Computed values

| formula | symmetry | case | theory | remark | result |
|---|---|---|---|---|---|
| monoclinic InAl₇N₈ | Cm | Ir(In), alloy with an ordered atomic arrangement | r²SCAN with HSE06 band edges | spin-orbit coupling matters here, and is left out; less sure for a partly filled d or f shell; the host's gap may be too narrow | charge-state transition level (+1/+2) referenced to the VBM 1.72 eV; charge-state transition level (+1/+2) under the CBM 2.82 eV; charge-state transition level (0/+1) referenced to the VBM 2.44 eV; donor ionization energy (0/+1) 2.09 eV; acceptor ionization energy (-1/0) 3.10 eV; charge-state transition level (-1/0) under the CBM 1.44 eV |
| amorphous oxide of In and Zn in the atomic ratio 1:2 | - | O atom (neighbours Zn at 1.91 Å (which has 4 O), Zn at 1.93 Å (4 O), In at 2.15 Å (5 O); 3.14 Å from the defect) at an O vacancy (charge +2; the missing O was bonded to 1 In and 3 Zn; nearest metals Zn at 2.5 Å, In at 2.8 Å, Zn at 2.9 Å, Zn at 3.0 Å and Zn at 3.1 Å) | HSE06 on r²SCAN geometries | such values missed their lab check; a learned potential made the glass | nuclear quadrupole coupling constant C_Q of ¹⁷O 5.50 MHz; asymmetry parameter η of the electric field gradient tensor 0.51 |